First-principles data

ThZrTiO$_{6}$ (space group #8) (-1.6% [100] uniaxial strain) was studied in MACE-MPA-0 (machine-learned potential), where its cell volume per atom equals 14.2 Å3/atom.
Within CHGNet 0.3.0 (machine-learned potential), SrNi$_{4}$O$_{8}$ (space group #166) is found to have a compression modulus of 48 GPa.